Calculated properties

Cs2TcBr6 (Fm-3m) | mBEEF | E_f: -1.22 eV/atom
SnNiRhLaSb (P4/nmm, no. 129), (100) facet, 8.8 Å film | DFT (LDA) | E_vac − EF: 4.19 eV
YSr2SbO6 (P21/c, no. 14), (010) facet, 8.8 Å film | DFT (PBEsol) | VBM depth below vacuum: 5.75 eV
Cu2NiCo4 (R3m, no. 160), (11-20) facet, 4.9 Å film | DFT (PBEsol) | net magnetization: 1.09 Bohr magnetons per atom
Cr2TiO6 (P-31m, no. 162) | MS2 (remark: doubtful: it includes the strain energy of another functional's geometry) | E_f: -2.42 eV/atom
SnAg3 (P63/mmc, no. 194), (10-10) facet, 10.3 Å film | DFT (PBEsol) (remark: doubtful) | N(E) within ~0.2 eV of EF: 0.382 states/eV per atom
In2Sc2Y2O (I4/mmm, no. 139), W-on-Sc substitution, 25% W | SG4 (remark: doubtful: the average over energy may be far from the value at the Fermi level itself, and can even change the other way) | N(E) within ~0.4 eV of EF: 0.632 states/eV per atom
InTi2N (P63/mmc, no. 194) | DFT (r2SCAN) | N(E) within ~0.4 eV of EF: 0.509 states/eV per atom
TiZr2Hf3N6 (P-3m1, no. 164), O-on-N substitution (site 2 of 3), 1 in 24 | DFT (r2SCAN) | ΔE_sub: -1.23 eV
V10Mo (C2/m), (001) surface, 5.6 Å film | MACE-MPA-0 (machine-learned potential) | surface energy γ: 2.93 J/m2
Al5Ni2Nb (C2/m, no. 12), Co-on-Ni substitution, 1 in 8 | DFT (r2SCAN) | N(E) within ~0.4 eV of EF: 0.297 states/eV per atom
TiHfWS6 (P312, no. 149) | DFT (LDA) (remark: doubtful) | average volume per atom: 18.5 A^3/atom
Cu2Rh (P-3m1, no. 164) | DFT (LDA) | N(E) within ~0.4 eV of EF: 0.778 states/eV per atom
Sc2SiS (R-3m, no. 166) | PET-OMat-S (machine-learned potential) | average volume per atom: 19.1 A^3/atom
In4Ba9 (P-1, no. 2), neutral In vacancy, 26-atom cell | DFT (r2SCAN) | N(E) within ~0.4 eV of EF: 1.060 states/eV per atom
AgBrCl (P21/m, no. 11), free-standing 2D crystal, 2 layers | r2SCAN+D4 | N(E) within ~0.2 eV of EF: 0.698 states/eV per atom
BiScS3 (P21/m, no. 11), (100) facet, 6.1 Å film | BEEF-vdW (remark: doubtful: it includes the strain energy of another functional's geometry) | surface energy γ: 0.38 J/m2
Sc3AsTe (P21/m), (100) surface, 19.2 Å film | DFT (LDA) | E_vac − EF: 2.45 eV
La2SiO5 (P21/c), Ca substituting for La (8-fold site), 1 in 8 | hybrid DFT (HSE06) | theoretical largest Eg near the Fermi energy: 4.309 eV | theoretical highest occupied to lowest unoccupied eigenvalue gap: 1.920 eV | net spin magnetization integrated over the cell: 1 Bohr magnetons | maximum atom-resolved spin moment: 0.830 Bohr magnetons; vs experimental value: La2SiO5 (P21/c): optical gap 4.94 eV (undoped, indirect Tauc plot, diffuse reflectance)
Ti2Pd, (101) film, about 12 Å thick | DFT (PBEsol) | N(E) within ~0.2 eV of EF: 0.994 states/eV per atom
Hf3C2N (P-3m1, no. 164), (10-10) facet, 5.6 Å film | DFT (r2SCAN) | E_vac − EF: 4.34 eV
AuK5P2 (R-3m, no. 166) | DFT (PBEsol) | lowest zone-centre optic mode frequency (negative when imaginary): 51.05 cm^-1
TiRb2F5 (Immm, no. 71), (010) facet, 15.8 Å film | hybrid DFT (HSE06) | maximum atom-resolved spin moment: 0.787 Bohr magnetons
Li4Si2Se3S3 (P1, no. 1) | PET-OMAD-S (machine-learned potential) | VRH shear modulus G: 12.78 GPa | Hill Young's modulus EH: 34.10 GPa | highest Gamma-point phonon wavenumber of the calculated cell: 552.7 cm^-1 | enthalpy of mixing ΔH_mix from the Cmc21 end members Li2SiS3 and Li2SiSe3: 4.600 meV per atom | polycrystalline Poisson's ratio ν (Hill average): 0.334 | polycrystalline longitudinal sound velocity: 4.299 km/s